Calculated properties

Formula, Case, Theory, Remark, Result
the gas-phase protolysis In(NH2)2Cl + NH3 → In(NH2)3 + HCl, -, r²SCAN-D4//ωB97X-D3(BJ), -, ΔH of reaction at 298 K 116.6 kJ/mol
reaction of InCl3 with H2O2 to form In(OOH)Cl2 and HCl in the gas phase, -, PBE0-D3(BJ)//ωB97X-D3(BJ), -, ΔH of reaction at 298 K 87.2 kJ/mol
reaction of WCl5F with HF to form WCl4F2 and HCl in the gas phase, -, r²SCAN-D4//ωB97X-D3(BJ), the same calculation in ωB97M-V missed its lab check on transition metals' reaction enthalpies, ΔH of reaction at 298 K -38.5 kJ/mol
the gas-phase protolysis TiI4 + CH3C(O)OH → Ti(CH3C(O)O)I3 + HI, -, r²SCAN-D4//ωB97X-D3(BJ), the same calculation in ωB97M-V missed its lab check on transition metals' reaction enthalpies, ΔH of reaction at 298 K -2.7 kJ/mol
gas-phase ligand-exchange reaction ZrCl4 + SiF4 → ZrCl3F + SiClF3, -, ωB97M-V//ωB97X-D3(BJ), not checked against measurements, ΔH of reaction at 298 K 29.5 kJ/mol; free enthalpy of reaction ΔrG at 100 °C and 1 bar 19.8 kJ/mol; free enthalpy of reaction ΔrG at 200 °C and 1 bar 16.9 kJ/mol; free enthalpy of reaction ΔrG at 300 °C and 1 bar 13.9 kJ/mol; free enthalpy of reaction ΔrG at 400 °C and 1 bar 10.8 kJ/mol
gas-phase reaction Mo(N(CH3)2)4 + C6H5OH → Mo(OC6H5)(N(CH3)2)3 + HN(CH3)2, "second reactant: a molecular model of a phenolic hydroxyl; surface modeled: an oxidised carbon mask, or a resist", PBE0-D3(BJ)//ωB97X-D3(BJ), not checked against measurements, ΔH of reaction at 298 K -24.1 kJ/mol
reaction of WH(O)F3 with H2 to form WH2(O)F2 and HF in the gas phase, -, PW6B95-D3(BJ)//ωB97X-D3(BJ), the same calculation in ωB97M-V missed its lab check on transition metals' reaction enthalpies, ΔH of reaction at 298 K 107.0 kJ/mol
reaction of BBr2OCH3 with CH3OH to form BBr(OCH3)2 and HBr in the gas phase, -, PBE0-D3(BJ)//ωB97X-D3(BJ), -, ΔH of reaction at 298 K -60.8 kJ/mol
protolytic cleavage of a ligand from IrCl3 by (CH3)3CNH2 yielding Ir((CH3)3CNH)Cl2 and HCl in the gas phase, -, PW6B95-D3(BJ)//ωB97X-D3(BJ), the same calculation in ωB97M-V missed its lab check on transition metals' reaction enthalpies; strong spin-orbit coupling is left out, ΔH of reaction at 298 K -48.4 kJ/mol
the gas-phase reaction Ru(chd)(CO)2 + cyclo[NHSiH2NHSiH2] → RuH(cyclo[NSiH2NHSiH2])(chd)(CO)2, "second reactant: a molecular model of a silazane ring of two Si; surface modeled: silicon nitride; chd: 1,3-cyclohexadiene", PW6B95-D3(BJ)//ωB97X-D3(BJ), "not checked against measurements; the pair has a much lower bound form, so the molecule may stay on the site instead; a structure keeps a stray imaginary mode", ΔH of reaction at 298 K 25.0 kJ/mol
homogeneous gas reaction of PtCl2(CO)2 with N2O yielding PtOCl2(CO)2 and N2 by transfer of an oxygen atom, -, ωB97M-V//ωB97X-D3(BJ), "this method missed its lab check on transition metals' reaction enthalpies; a species has a lower, rearranged form; strong spin-orbit coupling is left out", ΔH of reaction at 298 K 149.2 kJ/mol; free enthalpy of reaction ΔrG at 100 °C and 1 bar 139.0 kJ/mol; free enthalpy of reaction ΔrG at 200 °C and 1 bar 136.5 kJ/mol; free enthalpy of reaction ΔrG at 300 °C and 1 bar 133.9 kJ/mol; free enthalpy of reaction ΔrG at 400 °C and 1 bar 131.3 kJ/mol
reaction of Mo(NH2)2Cl3 with NH3 to form Mo(NH2)3Cl2 and HCl in the gas phase, -, r²SCAN-D4//ωB97X-D3(BJ), the same calculation in ωB97M-V missed its lab check on transition metals' reaction enthalpies, ΔH of reaction at 298 K 34.6 kJ/mol
gas-phase ligand-exchange reaction Ni(CH3)Cl + Al(CH3)3 → Ni(CH3)2 + Al(CH3)2Cl, -, CCSD(T)//ωB97X-D3(BJ), not checked against measurements; a large T1 diagnostic; a ground state's spin is unsure, ΔH of reaction at 298 K -4.2 kJ/mol
the gas-phase reaction MoO2Br2 + SiF(OSiH3)3 → MoO(OSi(OSiH3)3)Br2F, second reactant: a molecular model of a fluoride; surface modeled: silica, ωB97M-V//ωB97X-D3(BJ), not checked against measurements, ΔH of reaction at 298 K -6.9 kJ/mol; free enthalpy of reaction ΔrG at 100 °C and 1 bar 68.6 kJ/mol; free enthalpy of reaction ΔrG at 200 °C and 1 bar 89.0 kJ/mol; free enthalpy of reaction ΔrG at 300 °C and 1 bar 109.3 kJ/mol; free enthalpy of reaction ΔrG at 400 °C and 1 bar 129.3 kJ/mol
the gas-phase addition WOF4 + N2H4 → W(NH2NH)(OH)F4, -, ωB97M-V//ωB97X-D3(BJ), not checked against measurements, ΔH of reaction at 298 K -33.9 kJ/mol; free enthalpy of reaction ΔrG at 100 °C and 1 bar 29.3 kJ/mol; free enthalpy of reaction ΔrG at 200 °C and 1 bar 46.0 kJ/mol; free enthalpy of reaction ΔrG at 300 °C and 1 bar 62.3 kJ/mol; free enthalpy of reaction ΔrG at 400 °C and 1 bar 78.3 kJ/mol
gas-phase Ir(Me-amd)(CO)2 + Cl -> Ir(CH3NC(CH2)NCH3)(CO)2 + HCl, "Me-amd: N,N'-dimethylacetamidinate", ωB97M-V//ωB97X-D3(BJ), this method missed its lab check on transition metals' reaction enthalpies, ΔH of reaction at 298 K -28.4 kJ/mol; free enthalpy of reaction ΔrG at 100 °C and 1 bar -36.0 kJ/mol; free enthalpy of reaction ΔrG at 200 °C and 1 bar -38.6 kJ/mol; free enthalpy of reaction ΔrG at 300 °C and 1 bar -41.5 kJ/mol; free enthalpy of reaction ΔrG at 400 °C and 1 bar -44.4 kJ/mol